Computed values

Formula; Space group; System; Method; Result
Co3 Ru4(10-14) surface; No. 166; -; r²SCAN; surface energy σ 2.61 J m-2
AgHg7Cd16Se16S8; P1; -; r²SCAN+rVV10; magnetic moment per atom 0.00 μB/atom
Au1 Nb4; No. 166; -; r²SCAN; bulk modulus B_0 181 GPa
Al1 Ga1 Te3(0 1 0) surface; No. 9; -; r²SCAN+rVV10; surface energy σ 0.47 J m-2
Ge1 Ni7 O16; No. 164; -; r²SCAN+U+rVV10; "elastic shear modulus 54 GPa; Young's modulus 134 GPa"
Br6 Gd1 Li3(1 0 -1) surface; No. 5; -; the study of adsorption in HSE06 (starting from r²SCAN+rVV10's structures); energy of adsorption of CO from the Heyd–Scuseria–Ernzerhof (HSE06) functional -0.264 eV
O4 Sn1 Ti1(1 1 0) surface; No. 113; -; r²SCAN+rVV10; surface energy σ 1.08 J m-2
defect chalcopyrite cadmium gallium selenide; No. 82; -; r²SCAN; magnetic moment per atom 0.00 μB/atom
Mn16AuCr7O32; P-1; -; HSE06; E_f -2.00 eV/atom
Cr2 Ge3 Ti3; No. 193; -; r²SCAN+rVV10; "crystal density 6.47 g/cm3; energy relative to competing phases 30 meV per atom; cohesion energy 4.80 eV/atom; density of states at the Fermi level 0.87 per eV per atom"
Fe1 Ni1 Ti4; No. 216; -; r²SCAN; bulk modulus B_0 130 GPa
Pt1 Se1(1 2 0) surface; No. 84; -; r²SCAN+rVV10; surface energy σ 1.15 J m-2
zircon-type ScVO4; I41/amd; -; a search for surface states (r²SCAN); "calculated extension of empty surface states into the gap from the conduction band edge 0.02 eV; calculated energy by which filled surface states extend into the bandgap 0.37 eV; calculated combined extension of occupied and unoccupied surface states into the gap 0.39 eV"
Ag1 Br4 Sb1; No. 15; neutral Sb monovacancy (VSb); r²SCAN+rVV10; change in total cell magnetization due to one vacancy 0.00 μB
Ag16 Ge7 Hg8 Ir1 O32; No. 1; -; r²SCAN; E_f -0.71 eV/atom
Ga1 O3 Si1; No. 162; -; r²SCAN+rVV10; "elongation of the Wulff shape 1.11; equilibrium crystal shape (ECS) flatness 1; weighted surface energy γ̄ (Wulff shape) 1.43 J m-2; energy of formation for a particle 5 nanometres in size -2.381 eV/atom; particle sphericity from the Wulff construction 0.957"